Simulation summary

## RuO2 (ruthenium oxide) in P4_2/mnm, mode I cleavage on (100), rutile structure
DFT (r2SCAN) results
remark: this method missed its lab check; leaves out plastic flow and lattice trapping
Griffith mode-I fracture toughness (lowest over the crack front's directions): 0.90 MPa m^0.5
Griffith mode-I fracture toughness (highest over the crack front's directions): 1.02 MPa m^0.5